Computed values

At the r²SCAN+SOC level, Cu substituting for Zn (site 1 of 5) in HgZn5Se6 (space group P1) (1 in 20) (remark: doubtful: it includes the strain energy of another functional's geometry) shows a substitution energy E<sub>sub</sub> of 1.71 eV.

According to HSE06, a Zn-for-Pd substitution (Zn<sub>Pd</sub>) in orthorhombic HfPd (space group Cmcm, no. 63) (on 1 of 12 sublattice sites) has a substitution energy E<sub>sub</sub> of 1.57 eV.

According to SevenNet-l3i5 (machine-learned potential), a Pb-for-Ge substitution (Pb<sub>Ge</sub>) in monoclinic K<sub>3</sub>GeSe<sub>3</sub> (space group C2/m, no. 12) (on 1 of 4 sublattice sites) has a substitution energy E<sub>sub</sub> of 0.73 eV.

According to r2SCAN, Cr substituting for Ta (site 1 of 2) in 6R-TaS2 (space group R3m) (1 in 8) (remark: doubtful: it includes the strain energy of another functional's geometry) has a substitution energy E<sub>sub</sub> of 0.57 eV.

At the vdW-DF2 level, a Ru-for-Fe substitution (Ru<sub>Fe</sub>) (site 1 of 3) in rhombohedral FeGa (space group R-3m, no. 166) (on 1 of 13 sublattice sites) (remark: doubtful: it includes the strain energy of another functional's geometry) shows a substitution energy E<sub>sub</sub> of 0.44 eV.

At the SCAN+rVV10 level, a Zn-for-Cu substitution (Zn<sub>Cu</sub>) in orthorhombic MgPdCuO<sub>4</sub> (space group Imma, no. 74) (on 1 of 4 sublattice sites) (remark: doubtful: it includes the strain energy of another functional's geometry) shows a substitution energy E<sub>sub</sub> of -1.54 eV.

At the HSE06 level, a Pb-for-Bi substitution (Pb<sub>Bi</sub>) in hexagonal Sr<sub>5</sub>Ga<sub>5</sub>Bi (space group P-6m2, no. 187) (on 1 of 4 sublattice sites) shows a substitution energy E<sub>sub</sub> of 0.61 eV.

At the MACE-MPA-0 (machine-learned potential) level, a Nb-for-Ir substitution (Nb<sub>Ir</sub>) in cubic CrIr<sub>3</sub> (space group Pm-3m, no. 221) (on 1 of 24 sublattice sites) shows a substitution energy E<sub>sub</sub> of 0.11 eV.